Simulation summary

With HSE, we obtain for the neutral $\mathrm{Va_{Al}}$ defect (next to 10 Al and 1 Mn) in MnCoAl$_{12}$ (#38) (relative to the pure elements, supercell of 42 atoms) (remark: doubtful: it includes the strain energy of another functional's geometry) a ΔE$_f$ of 0.4 eV.